{"compound": "BaAs2P", "space_group": "C2/m", "method": "DFT (r2SCAN)", "ΔHf [eV atom⁻¹]": -0.80}
{"compound": "rhombohedral ordered Ba0.5Sr0.5Te", "space_group": "R3m, No. 160", "method": "PBEsol+D3(BJ)", "remark": "doubtful: it includes the strain energy of another functional's geometry", "ΔHf [eV atom⁻¹]": -1.67}
{"compound": "tetragonal SrHgIn2Ge", "space_group": "I4mm, No. 107", "method": "RPA@r2SCAN", "ΔHf [eV atom⁻¹]": -0.29}
{"compound": "hexagonal ordered Na0.5Li0.5Se", "space_group": "P-6m2, No. 187", "method": "DFT (r2SCAN)", "remark": "doubtful", "ΔHf [eV atom⁻¹]": -0.98}
{"compound": "tetragonal Hf4CN", "space_group": "I-4m2, No. 119", "method": "hybrid DFT (HSE06)", "remark": "doubtful: it includes the strain energy of another functional's geometry", "ΔHf [eV atom⁻¹]": -0.99}
{"compound": "monoclinic In2GaAsSb2", "space_group": "Cm, No. 8", "method": "DFT (PBEsol)", "ΔHf [eV atom⁻¹]": 0.00}
{"compound": "tetragonal YPd5Ga", "space_group": "P4/mmm, No. 123", "method": "PET-OMAD-S (machine-learned potential)", "ΔHf [eV atom⁻¹]": -0.71}
{"compound": "monoclinic CuZnScSe3", "space_group": "Cm, No. 8", "method": "MS2", "remark": "doubtful: it includes the strain energy of another functional's geometry", "ΔHf [eV atom⁻¹]": -0.85}
{"compound": "KSrHgAs", "space_group": "F-43m", "method": "PET-MAD-S 1.6 (machine-learned potential)", "ΔHf [eV atom⁻¹]": -0.71}
{"compound": "CaAgTeCl", "space_group": "R-3m", "method": "rVV10", "ΔHf [eV atom⁻¹]": -1.39}
{"compound": "tetragonal YBiV2O8", "space_group": "I-4m2, No. 119", "method": "mBEEF", "ΔHf [eV atom⁻¹]": -2.71}
{"compound": "orthorhombic CuPSe", "space_group": "Pnma, No. 62", "method": "DFT (r2SCAN)", "ΔHf [eV atom⁻¹]": -0.19}
{"compound": "CuC2N2O2", "space_group": "P-1", "method": "r2SCAN+D3(BJ)", "remark": "not the ground state", "ΔHf [eV atom⁻¹]": -0.31}
{"compound": "orthorhombic ordered In0.25Al0.75P0.75Sb0.25", "space_group": "Amm2, No. 38", "method": "hybrid DFT (HSE06)", "ΔHf [eV atom⁻¹]": -0.43}
{"compound": "orthorhombic Zn2HgTe3", "space_group": "I212121, No. 24", "method": "hybrid DFT (HSE06)", "ΔHf [eV atom⁻¹]": -0.35}
{"compound": "Ta3Ru", "space_group": "Immm", "method": "PET-OMat-S (machine-learned potential)", "ΔHf [eV atom⁻¹]": -0.25}
{"compound": "MgSc2Cd", "space_group": "Fm-3m", "method": "BLYP", "ΔHf [eV atom⁻¹]": -0.16}
{"compound": "monoclinic ordered NaGaSe1.5Te0.5", "space_group": "C2, No. 5", "method": "hybrid DFT (HSE06)", "ΔHf [eV atom⁻¹]": -0.91}
{"compound": "tetragonal CdGa2PbAs4", "space_group": "I-42m, No. 121", "method": "MACE-MPA-0 (machine-learned potential)", "ΔHf [eV atom⁻¹]": -0.14}
{"compound": "tetragonal La3FeSb", "space_group": "P4mm, No. 99", "method": "DFT (PBEsol)", "ΔHf [eV atom⁻¹]": -0.51}
{"compound": "rhombohedral ordered In0.6Al0.4P0.4Sb0.6", "space_group": "R3m, No. 160", "method": "AM05", "remark": "doubtful: it includes the strain energy of another functional's geometry", "ΔHf [eV atom⁻¹]": -0.12}
{"compound": "PdNiIn2", "space_group": "Fm-3m", "method": "DFT (r2SCAN)", "ΔHf [eV atom⁻¹]": -0.31}
{"compound": "orthorhombic ordered Ba0.5Ca0.5PdAl2", "space_group": "Amm2, No. 38", "method": "PET-OMAD-S (machine-learned potential)", "ΔHf [eV atom⁻¹]": -0.59}
{"compound": "tetragonal ordered NbW0.5Mo0.5", "space_group": "P4/mmm, No. 123", "method": "RPA@r2SCAN", "ΔHf [eV atom⁻¹]": -0.07}